Simulation summary

r²SCAN run on Al2CrS4 (I-4) finished: electron effective mass = 4.50 m_0
r²SCAN+rVV10 run on orthorhombic ZnCeKTe3 (Cmcm, #63) finished: electron effective mass = 17.00 m_0
r²SCAN+rVV10 run on orthorhombic indium(I) iodide (InI) (Cmcm, #63) finished: electron effective mass = 0.25 m_0
r²SCAN+U+rVV10 run on RbCrSnCl6 (P312) finished: electron effective mass = 17.00 m_0
r²SCAN run on tetragonal KAcC2N4 (I422, #97) finished: electron effective mass = 0.67 m_0
r²SCAN+rVV10 run on orthorhombic PuAgKTe3 (Cmcm, #63) finished: electron effective mass = 6.10 m_0
r²SCAN run on orthorhombic BeEuH4 (Pnma, #62) finished: electron effective mass = 1.10 m_0
r²SCAN run on monoclinic RhGeTe (P21, #4) finished: electron effective mass = 0.91 m_0
r²SCAN run on fluoralforsite (barium fluoride phosphate) finished: electron effective mass = 0.53 m_0
r²SCAN+U run on monoclinic CoNiY2O6 (P21/c, #14) finished: electron effective mass = 2.00 m_0
r²SCAN run on orthorhombic NiSr2H4 (Pmmn, #59) finished: electron effective mass = 0.96 m_0
r²SCAN run on K2ZnGeF6 (R-3) finished: electron effective mass = 0.75 m_0